Simulation summary

* tetragonal In3AlP4 in P-4m2, on the lattice of Ga3AlP4: DFT (PBEsol) mean nearest-neighbour distance 2.341 angstrom, mean In-site bond distance (CN = 4) 2.395 angstrom
* trigonal GaB5P3As3 in P3m1, +1.5% uniaxial strain along [0001], other dimensions held: r2SCAN meta-GGA DOS within ~0.4 eV of E_F 0.164 states/eV per atom